First-principles data

## Ag2CdZn3Ga2S8 in P1, self-trapped electron
r²SCAN results
remark: no self-trapped carrier was found
polaron binding energy: 0.00 eV

## alpha-Bi2Ti4O11, self-trapped electron
r²SCAN results
polaron binding energy: 0.02 eV
energy level below the conduction band minimum: 0.62 eV
energy cost of the lattice distortion: 0.60 eV

## Mg2CdZnSe4 in I-42m, self-trapped electron
r²SCAN+rVV10 results
remark: no self-trapped carrier was found
polaron binding energy: 0.00 eV

## CaAg2O4 in I41/a, self-trapped electron
r²SCAN results
remark: no self-trapped carrier was found
polaron binding energy: 0.00 eV